DFT results

* WSi₂ (I4/mmm, tetragonal), Zr diffusion via vacancies, substitutional on the W site, paired with V_W: PBEsol on r2SCAN geometries (remark: not checked against measurements; may not be converged with the cell's size) solute-vacancy binding energy (positive if they attract) 0.07 eV
* MoP (P-6m2, hexagonal), W diffusion via vacancies, substitutional on the Mo site, paired with V_Mo: optB86b-vdW on r2SCAN geometries (remark: not checked against measurements; a structure wasn't relaxed in its final electronic state) solute-vacancy binding energy (positive if they attract) 0.12 eV
* TaB₂ (P6/mmm, hexagonal), W diffusion via vacancies, substitutional on the Ta site, paired with V_Ta: PBEsol on r2SCAN geometries (remark: not checked against measurements) solute-vacancy binding energy (positive if they attract) 0.17 eV
* ZrC (Fm-3m, cubic), Co diffusion via vacancies, substitutional on the Zr site, paired with V_Zr: r²SCAN (remark: not checked against measurements) solute-vacancy binding energy (positive if they attract) 2.48 eV